With LAK on r²SCAN geometries, we obtain for a Ga atom (bonded to 4 O; 3.90 Å from the defect) at an O vacancy (charge +2; the missing O was bonded to 1 In and 2 Zn; nearest metals In at 2.2 Å, Zn at 2.4 Å, Zn at 2.5 Å, Ga at 2.7 Å and Ga at 2.8 Å) in a-InGaZnO4 (remark: such values missed their lab check; a learned potential made the glass; the sign means little, as η is near 1) a ⁷¹Ga quadrupolar coupling constant C_Q of 10.3 MHz.